Simulation summary

(111)-stacked superlattice of perovskite-structured SrZrO3 and BaZrO3, 3 and 1 cation planes in turn, stress-free, space group P21
functional: r²SCAN+rVV10
remark: not checked against measurements
average bond length d_av of Sr: 2.710 Å
smallest nearest-neighbor distance around Sr: 2.526 Å
effective CN of Sr atoms: 8.2
largest strontium shift from the ideal position: 0.17 Å
average bond length d_av of Ba: 2.858 Å
smallest nearest-neighbor distance around Ba: 2.662 Å

SrZrO3 (perovskite, 8 f.u.) with In-for-Zr substitution (×2) and O vacancy (×1), lowest arrangement found, stress-free, space group Pm
functional: r²SCAN+rVV10
remark: not checked against measurements
average bond length d_av of Sr: 2.656 Å
smallest nearest-neighbor distance around Sr: 2.426 Å
effective CN of Sr atoms: 7.3
largest strontium shift from the ideal position: 0.25 Å
average bond length d_av of Zr: 2.097 Å
smallest nearest-neighbor distance around Zr: 2.082 Å

(001)-stacked superlattice of perovskite-structured SrTiO3 and SrZrO3, 2 and 2 cation planes in turn, stress-free, space group Pmc21
functional: r²SCAN+rVV10
remark: not checked against measurements
average bond length d_av of Sr: 2.702 Å
smallest nearest-neighbor distance around Sr: 2.511 Å
effective CN of Sr atoms: 9.3
largest strontium shift from the ideal position: 0.26 Å
average bond length d_av of Ti: 1.933 Å
smallest nearest-neighbor distance around Ti: 1.858 Å

vacancy-compensated Sr-doped Pca2₁ ZrO2, Sr on 6.25% of cation sites and vacancies on 3.12% of O sites, (001) film at -2% biaxial strain, one quasi-random Zr30Sr2O62 cell
functional: r²SCAN+rVV10
average first-shell bond length of Sr: 2.441 Å